Simulation summary

With r²SCAN, we obtain for Li3HoO3 in R-3c a volume of 10.2 Å³ per atom. With r²SCAN+rVV10, we obtain for CuSrTe3Y in Cmcm a volume of 29.4 Å³ per atom.